At the r2SCAN+U level, MoP2O7 [Pa-3, #205] shows a formation energy of -2.3 eV per atom.